1. ZrPd$_5$Ag$_2$ [I4/mmm], (100) slab, 4.0 Å film: hybrid DFT (HSE06) WF 4.53 eV
2. MnFe$_2$Ni$_3$ [Amm2], (110) slab, 4.9 Å film: DFT-PBEsol WF 4.38 eV
3. Zr2CoNi [P21/m], (010) surface, 8.0 Å film: DFT (r2SCAN) WF 3.97 eV
4. LaNiGe$_3$ [I4mm], (100) slab, 6.6 Å film: hybrid DFT (HSE06) WF 3.91 eV